First-principles data

a-InGaZnO₄ at a low density of 5.24 g/cm³, Ga atom (bonded to 4 O; 2.47 Å from the defect) at interstitial H (charge +1; as a hydroxyl; nearest metals Ga at 2.5 Å, Ga at 2.6 Å, Zn at 2.6 Å, In at 2.7 Å and Ga at 2.9 Å) | r2SCAN (remark: such values missed their lab check; a learned potential made the glass) | quadrupole coupling C_Q of ⁷¹Ga: 12.5 MHz | field-gradient asymmetry η: 0.48
amorphous In-Ga oxide (In:Ga = 1:1), Ga atom (bonded to 4 O; 3.97 Å from the defect) at an O vacancy holding two H (charge 0; as two H on metals; the missing O was bonded to 1 In and 2 Ga; nearest metals Ga at 1.9 Å, Ga at 2.0 Å, In at 2.2 Å, In at 3.2 Å and Ga at 3.2 Å) | LAK on r2SCAN geometries (remark: such values missed their lab check; a learned potential made the glass; the sign means little, as η is near 1) | quadrupole coupling C_Q of ⁷¹Ga: 28.3 MHz
amorphous In-Ga-Zn oxide (In:Ga:Zn = 1:3:2), Ga atom (bonded to 4 O; 3.97 Å from the defect) at interstitial H (charge -1; as H on metal; nearest metals Zn at 1.6 Å, Ga at 2.2 Å, Zn at 2.7 Å, Ga at 2.9 Å and In at 3.0 Å) | HSE06 on r2SCAN geometries (remark: such values missed their lab check; a learned potential made the glass; usually not the lowest form at this charge) | quadrupole coupling C_Q of ⁷¹Ga: -21.5 MHz
amorphous In-Ga oxide (In:Ga = 1:5), Ga atom (bonded to 4 O; 3.60 Å from the defect) at an O vacancy (charge 0; the missing O was bonded to 3 Ga; nearest metals Ga at 1.4 Å, Ga at 1.5 Å, Ga at 2.3 Å, Ga at 2.7 Å and Ga at 3.4 Å) | LAK on r2SCAN geometries (remark: such values missed their lab check; a learned potential made the glass; includes a lasting rearrangement of the glass) | quadrupole coupling C_Q of ⁷¹Ga: -15.2 MHz
Ga₂O₃ with an amorphous structure, Ga atom (neighbours O at 1.89, 1.92, 1.98, 2.00 and 2.01 Å; nearest metal Ga at 2.93 Å; 3.21 Å from the defect) at interstitial H (charge +1; as a hydroxyl; nearest metals Ga at 2.4 Å, Ga at 2.5 Å, Ga at 2.6 Å, Ga at 2.7 Å and Ga at 3.2 Å) | LAK on r2SCAN geometries (remark: such values missed their lab check; a learned potential made the glass; the sign means little, as η is near 1) | quadrupole coupling C_Q of ⁷¹Ga: 10.0 MHz | field-gradient asymmetry η: 0.89